First-principles data

Crystal	Space group	Case	Method	Remark	net magnetic moment μ [μB/atom]
rhombohedral MgVN2(11-20)	#166	5.8 Å film	LDA	-	0.0
tetragonal VFe5Pd2	#139	-	vdW-DF2	doubtful	1.3
cubic K3ReH6	#225	-	optB88-vdW	-	0.2
Ti2V2GaS8	Imm2	-	r2SCAN	-	0.4
hexagonal WCo5(10-10)	#189	7.5 Å film	PBEsol	-	0.8
RhCo2Ni2Al5	P4/mmm	(110) surface, 8.1 Å film	PBEsol	-	0.1
cubic Ta2Co6B(111)	#225	16.9 Å film	PBEsol	-	0.1
orthorhombic URh2B2C	#69	-	AM05	-	0.3